tetragonal potassium magnesium phosphide KMgP (space group No. 129), under biaxial strain of -3% in the (110) plane / PET-OMat-S+D3(BJ) (machine-learned potential) / E(ε) − E(0): 12.04 meV/atom / average in-plane stress (tensile positive): -2.878 GPa
tetragonal Hg2STe (space group No. 115), under biaxial strain of -0.5% in the (001) plane / Stillinger-Weber (force field) / E(ε) − E(0): 0.219 meV/atom / average in-plane stress (tensile positive): -0.239 GPa
rhombohedral NaLiTaNbO6 (space group No. 146), under biaxial strain of -1% in the (10-10) plane / PET-OMAD-S (machine-learned potential) / E(ε) − E(0): 1.676 meV/atom / average in-plane stress (tensile positive): -2.455 GPa
gallium(II) sulfide, two-dimensional (2D) nanosheet, in-plane ε_xx = ε_yy = +1.2% / r2SCAN / E(ε) − E(0): 2.659 meV/atom / average in-plane stress (tensile positive): 1.343 N/m
wurtzite gallium phosphide (space group No. 186), under biaxial strain of +4.5% in the (11-20) plane / GFN1-xTB (tight binding) / E(ε) − E(0): 38.19 meV/atom / average in-plane stress (tensile positive): 5.661 GPa
beta-MnO2 (space group P42/mnm), -1.5% biaxial strain in the (100) plane / MACE-MPA-0 (machine-learned potential) / E(ε) − E(0): 3.183 meV/atom / average in-plane stress (tensile positive): -3.393 GPa
rhombohedral Si5C3Ge2 (space group No. 160), [0001]–[1-100] shear strain: +2.25% / PET-OMAD-S (machine-learned potential) / E(ε) − E(0): 1.291 meV/atom / shear component of the stress tensor: 1.347 GPa
tetragonal gallium aluminum nitride Ga3Al2N5 (space group No. 119), +2% axial strain in the [100] direction / PBE / E(ε) − E(0): 3.567 meV/atom / uniaxial stress (+ tensile, − compressive): 5.273 GPa